Simulation summary

Q: What does optB88-vdW//rev-vdW-DF2 give for Cl–H bond scission in adsorbed HCl to give adatoms on nitrogen-precovered Rh(111) (6.0 N atoms/nm²) (1.01 nm² cell) (remark: the same calculation in rev-vdW-DF2 missed its lab check on clean surfaces' barriers; the layer has a lower arrangement that the search missed; the layer rearranges into a lower form than its reference; the clean surface's value is doubtful)?
A: The energy of the transition state less that on the clean surface, both relative to the gas is -0.12 eV.